Computed values

β-trisilicon tetranitride, B_Si–C_Si complex, lowest-energy configuration for each charge state / hybrid DFT (HSE06) (remark: the pair may not be bound; not checked against measurements) / relaxation volume for q = -1, E_F at the VBM: -18.3 Å^3 / charge-state -1 relaxation volume, Fermi level pinned to the conduction band edge: -20.5 Å^3 / biaxial strain coefficient of the formation energy ((001) plane, tensile strain positive) in charge state -1, Fermi energy at the valence-band maximum: 466 meV/% / lowest slope of formation energy vs. tensile strain among defect orientations, uniaxial stress along [100], charge -1, Fermi level at the valence band maximum: 124 meV/% / max ∂E_form/∂ε for [100] uniaxial stress, tension positive, maximum taken over orientations, charge state q = -1, ε_F = VBM: 150 meV/%
β-carborundum, Cr_Si center, Δμ_i = 0 for all elements, relative to the elemental phases / rev-vdW-DF2 with HSE06 band edges (remark: not checked against measurements) / energy of defect formation with the Fermi level at the gap centre: 2.54 eV / ground-state defect charge for E_F − E_V = E_g/2: 0.00 e
clean W(110) surface, reaction [C5H4N]* + Mo(CO)6 → [C5H4N]Mo(CO)5* + CO at a full inhibitor layer of pyridine (bound by pyridine → C5H4N* + ½ H2; 4.7 per nm²), less one molecule per cell,, 1.48 nm² supercell / optB88-vdW//r²SCAN+rVV10 (remark: not checked against measurements; other bonds change too) / ΔE, separated reactants → separated products: -0.79 eV
the gas-phase protolysis TiBr4 + CH3OH → Ti(CH3O)Br3 + HBr / transition-state theory with Eckart tunneling on PW6B95-D3(BJ)//ωB97X-D3(BJ) (remark: the same calculation in ωB97M-V missed its lab check on rates) / log₁₀ of the second-order rate constant (cm³ molecule⁻¹ s⁻¹) in the infinite-pressure limit at 100 °C: -17.2 / log₁₀ of the second-order rate constant (cm³ molecule⁻¹ s⁻¹) in the infinite-pressure limit at 200 °C: -16.4 / log₁₀ of the second-order rate constant (cm³ molecule⁻¹ s⁻¹) in the infinite-pressure limit at 300 °C: -15.9 / log₁₀ of the second-order rate constant (cm³ molecule⁻¹ s⁻¹) in the infinite-pressure limit at 400 °C: -15.5
an isolated pair of neutral V and Ni atoms, lowest electronic state found, head-on collision, by centre-of-mass energy / scalar-relativistic Hartree-Fock (remark: not checked against measurements) / turning-point distance for a collision energy of 3000 eV: 0.3545 Å
one Ir atom on substrate-free graphene with a V_6 hole (one C6 ring removed) and one H attached to each of its 6 rim atoms, adatom at its adsorption site, supercell with 72 sheet atoms / r²SCAN+rVV10 / work function of the atom-bearing side: 4.32 eV
atomic N adsorbed on Mo(110), with half a layer of O in threefold hollows (2×1), adsorbate loading of 0.89 per nm² / RPBE (remark: not checked against measurements) / adsorption energy, negative when adsorption is favourable: -5.75 eV / energy of adsorption from half an isolated N₂ molecule: -0.69 eV
HBr-induced splitting of In(OH)₂(H₂O)-NH₂ (InN model cluster) at its In–N bond under aqueous conditions, 3 extra explicit H2O, [preassociated etchant] = 1 M, via initial coordination of the entering group to the metal / LC-ωPBE-D3(BJ)/SMD//B3LYP-D4 (remark: this method missed its lab check; the metal has fewer neighbors than in many solids, so may react far more easily than its film; the metal may hold too few waters; ωB97M-V's barriers on metals are below measured ones) / largest free energy barrier at 25 °C measured from the reactants or any preceding minimum: 43.8 kJ mol⁻¹ / log10 of the reaction rate per bond in 1/s from the Eyring equation at 25 °C with the preassociated etchant complex at 1 M: 5.1